DFT results

r2SCAN+rVV10 predicts that trigonal TiBi2LaO6 (space group P3m1) has a magnetic moment of 0.1 μB/atom.